1. gas-phase reaction LaCl2(SH) → LaCl2 + SH: a collision-limit estimate on CCSD(T)//PBE0-D3(BJ) (remark: not checked against measurements) log10 of the upper limit to the high-pressure-limit rate constant (s⁻¹) at 200 °C -25.6, log10 of the upper limit to the high-pressure-limit rate constant (s⁻¹) at 300 °C -18.2, log10 of the upper limit to the high-pressure-limit rate constant (s⁻¹) at 400 °C -13.0
2. a-InGaZnO₄, O atom (bonded to 2 In and 1 Ga; 2.82 Å from the defect) at interstitial H (charge -1; as H on metal; nearest metals Ga at 1.9 Å, In at 1.9 Å, Ga at 3.2 Å, Ga at 3.2 Å and Ga at 3.4 Å): HSE06 on r²SCAN geometries (remark: such values missed their lab check; a learned potential made the glass; usually not the lowest form at this charge; includes a lasting rearrangement of the glass) nuclear quadrupole coupling constant C_Q of ¹⁷O 5.25 MHz
3. W (wolfram) (Im3̄m, no. 229), substitutional S on the W site at the maximum of the generalized stacking fault energy (GSFE) curve for 1/2[11̄1] slip on the (110) plane: DFT (r2SCAN) (remark: not checked against measurements; a lower structure may be missing) ΔE_seg (site adjacent to the fault plane, nearest position, negative = segregation favored) -1.407 eV, Δγ per 1% of sites (dilute random solution estimate) -75.3 mJ/m²
4. LiTaO₃ (lithium metatantalate) (R3c, no. 161), LiNbO₃ prototype, [0001] compression, all other stresses zero: DFT (r2SCAN) (remark: past the first instability in r2SCAN) transverse strain ε_⊥ orthogonal to [21̄1̄0] and the load under an applied compressive strain of 26% 6.1 %, transverse strain ε_⊥ orthogonal to [21̄1̄0] and the load under an applied compressive strain of 28% 5.8 %, transverse strain ε_⊥ orthogonal to [21̄1̄0] and the load under an applied compressive strain of 28.5% 5.7 %, transverse strain ε_⊥ orthogonal to [21̄1̄0] and the load under an applied compressive strain of 29% 5.7 %, transverse strain ε_⊥ orthogonal to [21̄1̄0] and the load under an applied compressive strain of 29.5% 5.6 %, transverse strain ε_⊥ orthogonal to [21̄1̄0] and the load under an applied compressive strain of 30% 5.6 %